{"formula": "La2CaS2F4", "sg": "No. 139", "case": "holes", "xc": "r²SCAN with spin–orbit coupling", "maximum PF/τ at 300 K with a Seebeck coefficient of at least 100 μV/K in magnitude [×10¹⁰ W/(m K² s)]": 8.2}
{"formula": "SnZnAg2TeS3", "sg": "No. 8", "case": "holes", "xc": "HSE06 with spin–orbit coupling", "(S²σ/τ)_max at T = 300 K [×10¹⁰ W/(m K² s)]": 21, "(S²σ/τ)_max at T = 600 K [×10¹⁰ W/(m K² s)]": 41, "(S²σ/τ)_max at T = 900 K [×10¹⁰ W/(m K² s)]": 53}
{"formula": "PdK2As2", "sg": "No. 63", "case": "holes", "xc": "r²SCAN with spin–orbit coupling", "remark": "The undoped crystal's own electrons and holes change the coefficient by 10 μV/K or more up to 10¹⁸ per cm³ at 600 K and up to 10¹⁹ at 900 K, and the second set's often at heavier doping and lower temperature too. Those values hang on the gap, and on giving electrons and holes the same relaxation time. r2SCAN usually makes a gap too narrow. HSE06 gives these bands a gap of 1.53 eV", "(S²σ/τ)_max at T = 300 K [×10¹⁰ W/(m K² s)]": 24, "(S²σ/τ)_max at T = 600 K [×10¹⁰ W/(m K² s)]": 34, "(S²σ/τ)_max at T = 900 K [×10¹⁰ W/(m K² s)]": 40}
{"formula": "HgMgTe2", "sg": "No. 115", "case": "electrons", "xc": "r²SCAN with spin–orbit coupling", "maximum PF/τ at 300 K with a Seebeck coefficient of at least 100 μV/K in magnitude [×10¹⁰ W/(m K² s)]": 1.2, "maximum PF/τ at 600 K with a Seebeck coefficient of at least 100 μV/K in magnitude [×10¹⁰ W/(m K² s)]": 4.1, "maximum PF/τ at 900 K with a Seebeck coefficient of at least 100 μV/K in magnitude [×10¹⁰ W/(m K² s)]": 21}
{"formula": "Al11O15N", "sg": "No. 1", "case": "electrons", "xc": "HSE06 with spin–orbit coupling", "(S²σ/τ)_max at T = 300 K [×10¹⁰ W/(m K² s)]": 2.6, "(S²σ/τ)_max at T = 600 K [×10¹⁰ W/(m K² s)]": 7.2, "(S²σ/τ)_max at T = 900 K [×10¹⁰ W/(m K² s)]": 13}
{"formula": "W4Zn3MgO16", "sg": "No. 3", "case": "holes", "xc": "r²SCAN with spin–orbit coupling", "(S²σ/τ)_max at T = 300 K [×10¹⁰ W/(m K² s)]": 17, "(S²σ/τ)_max at T = 600 K [×10¹⁰ W/(m K² s)]": 22, "(S²σ/τ)_max at T = 900 K [×10¹⁰ W/(m K² s)]": 22}
{"formula": "InGeTe3", "sg": "No. 148", "case": "holes", "xc": "r²SCAN with spin–orbit coupling", "remark": "The undoped crystal's own electrons and holes change the coefficient by 10 μV/K or more up to 10¹⁹ per cm³ at 900 K, and the second set's often at heavier doping and lower temperature too. Those values hang on the gap, and on giving electrons and holes the same relaxation time. r2SCAN usually makes a gap too narrow. HSE06 gives these bands a gap of 0.95 eV", "(S²σ/τ)_max at T = 300 K [×10¹⁰ W/(m K² s)]": 14, "(S²σ/τ)_max at T = 600 K [×10¹⁰ W/(m K² s)]": 28, "(S²σ/τ)_max at T = 900 K [×10¹⁰ W/(m K² s)]": 35}
{"formula": "alpha-SnSe", "sg": "Pnma", "case": "electrons", "xc": "HSE06 with spin–orbit coupling", "maximum PF/τ at 300 K with a Seebeck coefficient of at least 100 μV/K in magnitude [×10¹⁰ W/(m K² s)]": 4.4}
{"formula": "GaBiSe3", "sg": "No. 40", "case": "electrons", "xc": "HSE06 with spin–orbit coupling", "maximum PF/τ at 300 K with a Seebeck coefficient of at least 100 μV/K in magnitude [×10¹⁰ W/(m K² s)]": 2.9}
{"formula": "BiLa2O5", "sg": "No. 14", "case": "electrons", "xc": "r²SCAN with spin–orbit coupling", "remark": "The undoped crystal's own electrons and holes change the coefficient by 10 μV/K or more up to 10²⁰ per cm³ at 300 K, up to 10²⁰ at 600 K and up to 10²¹ at 900 K, and the second set's often at heavier doping and lower temperature too. Those values hang on the gap, and on giving electrons and holes the same relaxation time. r2SCAN usually makes a gap too narrow. HSE06 gives these bands a gap of 0.11 eV", "(S²σ/τ)_max at T = 300 K [×10¹⁰ W/(m K² s)]": 11, "(S²σ/τ)_max at T = 600 K [×10¹⁰ W/(m K² s)]": 12, "(S²σ/τ)_max at T = 900 K [×10¹⁰ W/(m K² s)]": 7.8}
{"formula": "Cu2ZnGeSe2S2", "sg": "Fmm2", "case": "electrons", "xc": "r²SCAN with spin–orbit coupling", "remark": "The undoped crystal's own electrons and holes change the coefficient by 10 μV/K or more up to 10¹⁸ per cm³ at 600 K and up to 10¹⁹ at 900 K, and the second set's often at heavier doping and lower temperature too. Those values hang on the gap, and on giving electrons and holes the same relaxation time. r2SCAN usually makes a gap too narrow. HSE06 gives these bands a gap of 1.13 eV", "(S²σ/τ)_max at T = 300 K [×10¹⁰ W/(m K² s)]": 3.7, "(S²σ/τ)_max at T = 600 K [×10¹⁰ W/(m K² s)]": 13, "(S²σ/τ)_max at T = 900 K [×10¹⁰ W/(m K² s)]": 24}
{"formula": "PtTiSi", "sg": "No. 216", "case": "holes", "xc": "HSE06 with spin–orbit coupling", "(S²σ/τ)_max at T = 300 K [×10¹⁰ W/(m K² s)]": 13, "(S²σ/τ)_max at T = 600 K [×10¹⁰ W/(m K² s)]": 37, "(S²σ/τ)_max at T = 900 K [×10¹⁰ W/(m K² s)]": 64}
{"formula": "OsNa2O4", "sg": "No. 189", "case": "holes", "xc": "HSE06 with spin–orbit coupling", "(S²σ/τ)_max at T = 300 K [×10¹⁰ W/(m K² s)]": 36, "(S²σ/τ)_max at T = 600 K [×10¹⁰ W/(m K² s)]": 71, "(S²σ/τ)_max at T = 900 K [×10¹⁰ W/(m K² s)]": 93}
{"formula": "In2ZnTe2S2", "sg": "No. 1", "case": "electrons", "xc": "r²SCAN with spin–orbit coupling", "(S²σ/τ)_max at T = 300 K [×10¹⁰ W/(m K² s)]": 4.0, "(S²σ/τ)_max at T = 600 K [×10¹⁰ W/(m K² s)]": 15, "(S²σ/τ)_max at T = 900 K [×10¹⁰ W/(m K² s)]": 30}
{"formula": "smithsonite (ZnCO3)", "sg": "No. 167", "case": "electrons", "xc": "HSE06 with spin–orbit coupling", "(S²σ/τ)_max at T = 300 K [×10¹⁰ W/(m K² s)]": 7.1, "(S²σ/τ)_max at T = 600 K [×10¹⁰ W/(m K² s)]": 19, "(S²σ/τ)_max at T = 900 K [×10¹⁰ W/(m K² s)]": 35}
{"formula": "AlSb", "case": "electrons", "xc": "HSE06 with spin–orbit coupling", "maximum PF/τ at 300 K with a Seebeck coefficient of at least 100 μV/K in magnitude [×10¹⁰ W/(m K² s)]": 15}